Calculations on La3Pb (space group Pm-3m, no. 221) with DFT (PBEsol) yield an electronic DOS in a window of about ±0.2 eV centered on the Fermi energy of 1.372 states/eV per atom, a modulus of rigidity (Hill average) of 24.46 GPa, an isotropic Young's modulus in the Voigt–Reuss–Hill (VRH) scheme of 62.41 GPa, an elastic stiffness constant C11 of 68.28 GPa, an elastic stiffness constant C12 of 35.39 GPa and an elastic stiffness constant C44 of 31.93 GPa.